Formula	Symmetry	Method	Result
C28H34N8O8S2	P-1	r2SCAN+rVV10	energy above hull 194 meV/atom; cohesive energy 4.79 eV/atom; density 1.49 g/cm³
MnSc2TeO8	Cmmm	r2SCAN+U shifted to the HSE06 gap	refractive index at 589 nm (along a) 2.28; refractive index at 589 nm (along b) 2.09; refractive index at 589 nm (along c) 2.41
Ta6Ru5Pd	Immm	r²SCAN	volume 16 Å³ per atom
NbPtGa2	P4/mmm	r²SCAN	nearest neighbours (Nb–Ga) 2.77 Å; nearest neighbours (Pt–Ga) 2.77 Å